r²SCAN gives La4Y2Cu3P3O6 [Cmcm, No. 63] an E_f of -2.57 eV per atom.
r²SCAN predicts that Sc2Ga4O9 (1 0 0) [C2/m, No. 12] has a γ_surf of 0.67 J/m^2.
r²SCANh gives calcium metagermanate perovskite [Pnma, No. 62] a calculated minimum vertical gap between the valence and conduction bands of 3.89 eV, a density of 5.21 g/cm^3 and an E_compound − E_competing phases of 64 meV/atom. Experiment gives it a density of 5.17 g/cm³ (perovskite).
r²SCAN+rVV10 predicts that In3BiTe [P21/m, No. 11] (remark: with most of the surface rearranged) has an elongation ratio of the Wulff shape of 1.08, a flatness of the equilibrium crystal habit of 1.11, an area fraction of the dominant facet family in the Wulff shape of 15 %, a weighted surface energy of the Wulff shape of 0.39 J/m^2, a formation energy of a 5 nm nanoparticle of -0.013 eV per atom and a Wulff shape sphericity Ψ of 0.96.
r²SCAN+rVV10 gives KIr4GaAl2Ge [P4/nmm, No. 129] a density of 11.04 g/cm^3, a cohesive energy Ec of 5.73 eV per atom and a D(EF) of 0.238 per eV per atom.
r²SCAN predicts that AgPdF4 [C2/m, No. 12] has a compression modulus of 64 GPa.
r²SCAN+rVV10 gives rock-salt YSb [Fm-3m] a calculated E_gap of 0.00 eV.
r²SCAN+rVV10 predicts that LiLu2CuSe4 [Pm, No. 6] has a calculated E_gap of 1.63 eV.
r²SCAN gives K2Nb5O8 [P4mm, No. 99] (remark: the magnetic order is undecided) a largest local moment of 0.14 Bohr magnetons, a Js of 0.05 T and a modulus of the electron spin polarization P(EF) of 19 %.
HSE06+D3 gives SnO [P4/ncc] an E_f of -1.21 eV per atom. In the lab, SnO (P4/nmm) shows a formation enthalpy of -280.7 kJ/mol, or -1.455 eV/atom (298 K).
r²SCAN predicts that Ca2TiGeO6 [P21/c, No. 14] has a self-trapped hole (STH) binding energy of 0.50 eV and an ε_STH − ε_VBM of 1.49 eV.
r²SCAN+rVV10 predicts that In4ZrSe2S6 [R3m] has a total magnetic moment per atom of 0.00 μ_B/atom.
r²SCAN predicts that Zr3Ni [Cmcm] has a density of 6.89 g/cm^3, an E_compound − E_competing phases of 80 meV/atom, a cohesive energy Ec of 5.58 eV per atom and a D(EF) of 1.11 per eV per atom.
r²SCAN predicts that ScZr2N2 [R-3m] (remark: the magnetic order is undecided) has a total magnetic moment per atom of 0.09 μ_B/atom.
r²SCAN+rVV10 gives NaTb2Mg2Zr4B10 [P-3m1, No. 164] a shear modulus μ of 59 GPa and a Young's modulus of 149 GPa.
r²SCAN gives cubic Laves phase SrIr2 an E_surf for the lowest-energy termination of the most easily formed face of 0.96 J/m^2 and an electron work function for the energetically most favorable surface orientation and termination of 1.55 eV.
r²SCAN predicts that Pt2GaGe [Pmn21, No. 31] has a compression modulus of 157 GPa.
r²SCAN gives Nb6AsSe2 [Pnnm, No. 58] an E_f of -0.54 eV per atom.
GGA-PBEsol predicts that BaThCuZnSi2 [P3m1, No. 156] has an E_f of -0.51 eV per atom.
r²SCAN+U predicts that SrCdFeGaO5 [P212121, No. 19] has a density of 5.86 g/cm^3 and an E_compound − E_competing phases of 37 meV/atom.
r²SCAN gives Fe2Pd2PtAl (1 0 0) [P2/m, No. 10] a γ_surf of 1.81 J/m^2.
r²SCAN predicts that BiCuSe2 [Pnma, No. 62] has a calculated E_gap of 0.57 eV.
HSE gives Ag2Hg2NiF18 [P-3, No. 147] a calculated E_gap of 3.12 eV.
r²SCAN predicts that MoFeGe (1 1 0) [F-43m, No. 216] (spin-restricted) has an electron work function of 4.50 eV.